Simulation summary

Na2RuF6 (P-31m), Cd substituting for Na, 1 in 6
functional: AM05
remark: doubtful: it includes the strain energy of another functional's geometry
substitution energy: 2.20 eV

Pb7HgTe8 (Pmmm, orthorhombic), antimony at the tellurium position (site 1 of 5), substitution level 1/16
functional: r²SCAN
substitution energy: 1.44 eV

In4Ga3N7 (Cm, monoclinic), carbon at the nitrogen position (site 6 of 7), substitution level 1/21
functional: PET-OMat-S (machine-learned potential)
substitution energy: 2.86 eV

Mg2SiO4 (P-3m1, trigonal), bismuth at the silicon position, substitution level 1/6
functional: HSE
substitution energy: 8.47 eV

Hf3Cu2Al7 (C2/m, monoclinic), palladium at the copper position, substitution level 1/6
functional: GGA-PBEsol
substitution energy: -1.52 eV

Li8N2Te (I41md, tetragonal), phosphorus at the tellurium position, substitution level 1/4
functional: PET-OMat-S+D3(BJ) (machine-learned potential)
substitution energy: 1.16 eV

Rb4PtAs2 (R-3m, rhombohedral), tellurium at the arsenic position, substitution level 1/8
functional: GGA-PBEsol
substitution energy: -1.29 eV

Hf2MnB2 (P4/mbm, tetragonal), rhenium at the manganese position, substitution level 1/6
functional: GGA-PBEsol
substitution energy: -0.40 eV

BaRh2Zn2 (I4/mmm, tetragonal), lanthanum at the barium position, substitution level 1/5
functional: r2SCAN+SOC
remark: doubtful: it includes the strain energy of another functional's geometry
substitution energy: -1.39 eV

Sc3PtAu2In3 (P31m, trigonal), zinc at the indium position, substitution level 1/9
functional: PET-OMat-S (machine-learned potential)
substitution energy: 0.09 eV

Zr6CoSi2 (P31m), Pt substituting for Co, 1 in 6
functional: r2SCAN+rVV10
substitution energy: -1.72 eV

La2PdCu3Al4 (C222), Fe substituting for Cu (4-fold site), 1 in 9
functional: GGA-PBEsol
substitution energy: 0.64 eV

BaMgAgGe2 (I-4m2, tetragonal), indium at the germanium position, substitution level 1/18
functional: optB88-vdW
remark: doubtful: it includes the strain energy of another functional's geometry
substitution energy: 0.20 eV

A15 Cr3Rh, beryllium at the chromium position, substitution level 1/24
functional: GGA-PBEsol
remark: doubtful: the cells may differ in a second way, such as a distortion that only some of them made, so their differences needn't come from the stated change
substitution energy: -0.15 eV

YSc4InN6 (P3m1, trigonal), titanium at the scandium position (site 3 of 4), substitution level 1/12
functional: r2SCAN+SOC
substitution energy: 0.65 eV

GaAl3P2Sb2 (Cm), Si substituting for P (next to 2 Al and 2 Ga), 1 in 12
functional: r2SCAN+SOC
remark: doubtful
substitution energy: 1.69 eV

ordered PbSe0.4Te0.6 (Fmmm, orthorhombic), indium at the lead position (next to 5 Se and 1 Te), substitution level 1/15
functional: HSE
remark: doubtful: it includes the strain energy of another functional's geometry
substitution energy: 0.63 eV

ZrSeTe, I substituting for Se in a sheet, 1 in 12
functional: r²SCAN
remark: doubtful
substitution energy: 0.47 eV

Ti3Ni4Si4 (C2/m, monoclinic), manganese at the titanium position (6-fold site), substitution level 1/9
functional: r²SCAN
substitution energy: 1.52 eV

RbAgO2 (C2/c, monoclinic), phosphorus at the oxygen position, substitution level 1/16
functional: r²SCAN
substitution energy: 2.49 eV

LaZnAl2Si (I4mm), Sr substituting for La, 1 in 9
functional: MACE-MPA-0 (machine-learned potential)
substitution energy: 0.71 eV

Mg2CdHgTe4 (I-4, tetragonal), arsenic at the tellurium position, substitution level 1/16
functional: GGA-PBEsol
substitution energy: 1.57 eV

Pt4SSe6Te (P1), As substituting for S, 1 in 4
functional: HSE
remark: doubtful: it includes the strain energy of another functional's geometry
substitution energy: 0.24 eV

CaLaZnIn (F-43m), Ga substituting for In, 1 in 8
functional: r²SCAN
substitution energy: 0.02 eV

Y2IrSi2 (C2/m, monoclinic), zinc at the silicon position (next to 1 Ir, 1 Si and 7 Y), substitution level 1/12
functional: r2SCAN+rVV10
substitution energy: 1.11 eV

KGaH (C2/m, monoclinic), barium at the potassium position, substitution level 1/24
functional: GGA-PBEsol
remark: doubtful
substitution energy: -0.56 eV

ScIn2AlN4 (Amm2, orthorhombic), magnesium at the scandium position, substitution level 1/4
functional: HSE
remark: doubtful: it includes the strain energy of another functional's geometry
substitution energy: 4.27 eV

DyNi2P2 (I4/mmm, tetragonal), yttrium at the dysprosium position, substitution level 1/5
functional: GGA-PBEsol
substitution energy: -0.31 eV

SrRuTeO6 (P312), N substituting for O, 1 in 18
functional: GGA-PBEsol
substitution energy: 3.03 eV

zinc-blende CdSe (F-43m), Bi substituting for Cd, 1 in 16
functional: SCAN+rVV10
remark: doubtful: it includes the strain energy of another functional's geometry
substitution energy: 2.49 eV

In3AlP3As (R3m), Ge substituting for As (next to 4 In), 1 in 6
functional: r²SCAN
substitution energy: 1.46 eV

TaNbMoP3 (Amm2), Hf substituting for Nb, 1 in 5
functional: BEEF-vdW
remark: doubtful: it includes the strain energy of another functional's geometry
substitution energy: -0.26 eV